Computed values

formula & space group & system & theory & lattice thermal conductivity along c at 300 K by the Boltzmann equation in r2SCAN+U [W/(m K)] \\
\hline
Cu$_{3}$CsO$_{2}$ & P-3m1 & temperature: 300 & r2SCAN+U & 0.50 \\
CuNaO$_{2}$ & Cmcm & temperature: 300 & r2SCAN+U & 6.38 \\
spinel Co$_{2}$MgO$_{4}$ & - & temperature: 300 & r2SCAN+U & 68.60 \\
K$_{4}$Cu$_{3}$O$_{5}$B & P2$_{1}$/m & temperature: 300 & r2SCAN+U & 0.95 \\